Calculated properties

ZrTa₃C₄ [I4/mmm] by GAM -> density of states N(E) averaged over approximately EF ± 0.2 eV 0.291 states/eV per atom
Zr₃Ag₂PdAl₃ [P-62m], in the Zr₃Rh₂PdAl₃ lattice by LDA -> density of states N(E) averaged over approximately EF ± 0.2 eV 0.509 states/eV per atom
TiAs [P63/mmc], at 5 GPa by PBEsol -> density of states N(E) averaged over approximately EF ± 0.2 eV 0.391 states/eV per atom
Sc₂MnAuC [P4/mmm] by HSE06 (remark: not the ground state) -> density of states N(E) averaged over approximately EF ± 0.2 eV 0.309 states/eV per atom, spin polarization near EF 20.50 %, Voigt–Reuss–Hill shear modulus 76.32 GPa, Hill Young's modulus EH 187.3 GPa, single-crystal elastic constant C11 243.5 GPa, single-crystal elastic constant C12 43.24 GPa